DFT results

Formula & Space group & Method & Result \\
\hline
Mn$_2$OSe & P4/mmm & HSE & calculated direct gap E$_g$^dir 2.33 eV \\
SnSb$_2$Te$_4$ & R$\bar{3}$m & HSE & calculated direct gap E$_g$^dir 0.27 eV \\
CsCl-type NH$_4$F & - & HSE & calculated direct gap E$_g$^dir 8.93 eV \\
RbLa$_2$I$_4$Br & I4/mcm & HSE06+D3 & calculated direct gap E$_g$^dir 0.79 eV; ρ$_{calc}$ 5.72 g/cm^3 \\